First-principles data

At the r2SCAN meta-GGA level, a ruthenium interstitial in ordered Sc0.125Al0.875N (Cm) (chemically ordered alloy) (remark: the spin is unsure; a lower state may be missing) shows a local moment on the Ru atom (charge +3, in its PAW sphere) of 0.66 μB, a local moment on the Ru atom (charge +1, in its PAW sphere) of 0.71 μB, a local moment on the Ru atom (charge 0, in its PAW sphere) of 1.52 μB and a local moment on the Ru atom (charge -1, in its PAW sphere) of 0.81 μB.